First-principles data

LDA run on AlIn2As3 [Cmc21] (remark: doubtful: it includes the strain energy of another functional's geometry) finished: ΔH_mix relative to InAs (P63mc) and AlAs (P63mc) = -1.632 meV/atom